Computed values

Within r2SCAN + spin-orbit coupling, holes in AuSnAs in C2 (remark: The undoped crystal's own electrons and holes change the coefficient by 10 μV/K or more up to 10¹⁹ per cm³ at 300 K, up to 10²⁰ at 600 K and up to 10²⁰ at 900 K, and the second set's often at heavier doping and lower temperature too. Those values, of which some even have their sign reversed, hang on the gap, and on giving electrons and holes the same relaxation time. r2SCAN usually makes a gap too narrow. HSE06 gives these bands a gap of 0.14 eV) is found to have a peak τ-scaled power factor σS²/τ at 300 K of 11 ×10¹⁰ W/(m K² s), a peak τ-scaled power factor σS²/τ at 600 K of 35 ×10¹⁰ W/(m K² s) and a peak τ-scaled power factor σS²/τ at 900 K of 63 ×10¹⁰ W/(m K² s).

Within r2SCAN, monoclinic Ag2B2Se3S in C2, monoclinic (evaluated at temperature T = 300 K) is found to have a Λ_median of heat-carrying phonons of 2.0 nm, a median v_g of heat-carrying phonons of 1.4 km/s and a median heat-carrier lifetime of 1.7 ps.

alpha-CrO(OH) in R3m, rhombohedral was studied in r2SCAN+U+rVV10 and HSE06, where its high-frequency relative permittivity equals 3.95, its ε_ion equals 5.02, its optical index n equals 1.99, its birefringence equals 0.148, its sub-bandgap reflectance equals 0.109 and its electronic contribution to the polarizability equals 4.07 Å³ per formula unit. Experiment gives CrO(OH) (R-3m) a refractive index of 1.975 (at 589 nm, least principal value).

monoclinic Cu(IO3)2 in P21, monoclinic was studied in r2SCAN and HSE06, where its high-frequency relative permittivity equals 3.91, its ε_ion equals 3.99, its optical index n equals 1.98, its birefringence equals 0.197, its sub-bandgap reflectance equals 0.108 and its electronic contribution to the polarizability equals 15.5 Å³ per formula unit. When it is measured, the refractive index is 2 (α, single crystal, at 589 nm, greatest principal value).